Computed values

Within DFT-PBEsol, Cu₂PdSn (P2₁/m, no. 11) is found to have a DOS within ~0.2 eV of E_F of 0.352 states/eV per atom.